Computed values

PtTeO4 (No. 84)
functional: HSE06
highest principal lattice thermal conductivity at 300 K from the Peierls–Boltzmann equation with the HSE06 hybrid functional: 6.80 W/mK